First-principles data

Cd2Hg4Se3S3 in P1 by MACE-MPA-0+D3(BJ) (machine-learned potential) → Hill-averaged shear modulus G$_H$ 11.44 GPa, modulus of elasticity (Hill average) 31.88 GPa, maximum zone-centre vibrational frequency of the computational cell 266.7 cm⁻¹, formation energy referenced to the Cmc21 phases of CdHg$_2$S$_3$ and CdHg$_2$Se$_3$ -3.716 meV per atom, VRH Poisson's ratio 0.393, polycrystalline longitudinal sound velocity 3.084 km/s
tetragonal V$_3$Mo$_5$ in #123 by PET-OMat-S (machine-learned potential) → c$_{44}$ 54.02 GPa, VRH Poisson's ratio 0.351, polycrystalline longitudinal sound velocity 6.083 km/s, v$_t$ (polycrystal) 2.917 km/s, Debye temperature derived from elastic moduli 397.6 K
AuAgAl2 in P4/mmm by EAM (force field) → V/N 17.5 Å³ per atom
rhombohedral ZnAlAsSe in #160 by PBEsol → bulk modulus B 68 GPa
tetragonal Cu$_2$Bi$_2$O$_2$SSe in #99 by rVV10 (remark: without LO-TO splitting) → top zone-centre optical mode 409 cm⁻¹
HfMoGa in I4mm by rSCAN → V/N 17.2 Å³ per atom
D022 NbAl$_3$ in #139, -1.5% strain along the [100] axis, no transverse cell relaxation by PBEsol (remark: without LO-TO splitting) → top zone-centre optical mode 371 cm⁻¹
orthorhombic Ba$_4$Pd$_4$Te$_3$Se in #44 by PBEsol → lowest ω$_{opt}$(Γ) (< 0 if imaginary) 53.70 cm⁻¹